* the reaction Sc(acac)3* → Sc(acac)2* + acac* on Al/Sc-terminated Al3Sc(111) precovered with 6.9 H per nm², 2.03 nm² cell, acac: acetylacetonate: harmonic transition-state theory on RPBE//rev-vdW-DF2 (remark: the search may have missed a lower arrangement of the layer; DFT didn't follow the whole path; may be too fast, as any rise to the separated fragments isn't counted; the reactant is unbound in this method, so this means little) log10 of the rate constant of the forward reaction in s⁻¹ at 200 °C 5.9, log10 of the rate constant of the forward reaction in s⁻¹ at 300 °C 7.3, log10 of the rate constant of the forward reaction in s⁻¹ at 400 °C 8.3
* reaction Ir(cod)(Cp)* → Ir(cyclo[CCHCHCHCH])(cod)* + H* on Ir(111) precovered with 7.4 O per nm², 1.61 nm² cell, cod: 1,5-cyclooctadiene: harmonic transition-state theory on r2SCAN+rVV10//rev-vdW-DF2 (remark: the same calculation in rev-vdW-DF2 missed its lab check on clean surfaces' barriers; the barrier may be too high, as the path starts above the reactants' lowest state; may be too fast, as any rise to the separated fragments isn't counted) log10 of the rate constant of the forward reaction in s⁻¹ at 200 °C 6.2, log10 of the rate constant of the forward reaction in s⁻¹ at 300 °C 7.4, log10 of the rate constant of the forward reaction in s⁻¹ at 400 °C 8.3
* the reaction AlH3F* → AlH2F* + H* on Al/Ru-terminated RuAl(110): harmonic transition-state theory on optB88-vdW//rev-vdW-DF2 (remark: the same calculation in rev-vdW-DF2 missed its lab check on barriers; the barrier may be too low, as DFT didn't follow the whole path) log10 of the rate constant of the forward reaction in s⁻¹ at 200 °C 12.6, log10 of the rate constant of the forward reaction in s⁻¹ at 300 °C 12.8, log10 of the rate constant of the forward reaction in s⁻¹ at 400 °C 12.8, log10 of the reverse reaction rate per site in s⁻¹ at unit coverages and 300 °C 4.6
* *CH3OH → *CH3O + *H on Mo(321) predosed with fluorine to 10.8 atoms nm⁻², 1.11 nm² of surface per periodic cell: harmonic transition-state theory on optB88-vdW//rev-vdW-DF2 (remark: the same calculation in rev-vdW-DF2 missed its lab check on clean surfaces' barriers) log10 of the rate constant of the forward reaction in s⁻¹ at 200 °C 8.6, log10 of the rate constant of the forward reaction in s⁻¹ at 300 °C 9.5, log10 of the rate constant of the forward reaction in s⁻¹ at 400 °C 10.1, log10 of the reverse reaction rate per site in s⁻¹ at unit coverages and 300 °C 1.9